According to r2SCAN+rVV10//rev-vdW-DF2, the dissociation of adsorbed N2O into adsorbed NO and N on the Ru(0001) surface precovered with 1.9 MeCp ligands per nm² (1.59 nm² cell) (remark: not checked against measurements) has a ΔE of reaction with adsorbates at infinite separation of -2.25 eV.
According to r2SCAN ΔSCF, a Ga atom (neighbours O at 1.86, 1.88, 1.92, 2.01, 2.12 and 2.17 Å; nearest metal Ga at 2.93 Å; 3.55 Å from the defect) at interstitial H (charge +1; as a hydroxyl; nearest metals Ga at 2.4 Å, Ga at 2.5 Å, Zn at 2.5 Å, Ga at 2.6 Å and Ga at 3.4 Å) in amorphous ternary oxide containing gallium and zinc in a mole ratio of 2 to 1 (remark: not checked against measurements; a learned potential made the glass; includes a lasting rearrangement of the glass; without the cell's charged background, about 0.2 eV higher per unit of positive charge) has a Ga 2p core-level binding energy shift relative to the Ga average in the defect-free film of -0.52 eV.
At the r2SCAN+rVV10//rev-vdW-DF2 level, O2 on EtCp-precovered Ir(211) (1.6 EtCp/nm²) (1.82 nm² cell) (remark: the same calculation in rev-vdW-DF2 missed its lab check on clean surfaces; an adsorbed state may be short-lived; only a state on top of the layer, and a chemisorbed one may have been missed; it may split as it lands) shows an E_ads (negative if bound) of -0.15 eV.
At the LAK on r2SCAN geometries level, a Ga atom (bonded to 4 O; 3.05 Å from the defect) at an O vacancy (charge 0; the missing O was bonded to 1 Ga and 3 Zn; nearest metals Zn at 1.5 Å, Ga at 2.2 Å, Zn at 2.4 Å, Zn at 2.6 Å and Ga at 3.1 Å) in amorphous 1:3:6 indium-gallium-zinc oxide (remark: such values missed their lab check; a learned potential made the glass; it may ionize in a larger cell) shows a ⁷¹Ga quadrupole coupling constant (C_Q) of -16.1 MHz.